Crystal  Symmetry  Case  Functional  Remark  Result
GaAl₃O₆ (gallium aluminum oxide)  R3  +6.75% shear strain between [1-100] and [11-20]  r2SCAN meta-GGA  doubtful: it includes the strain energy of another functional's geometry  strain energy 17.69 meV per atom
pyrochlore Bi₂Sn₂O₇  Fd3̄m  +1.5% biaxial strain in the (001) plane  GGA-PBEsol  -  hole effective mass mh* harmonically averaged over directions 2.771 m0; strain energy 5.090 meV per atom; average in-plane stress (tensile positive) 4.168 GPa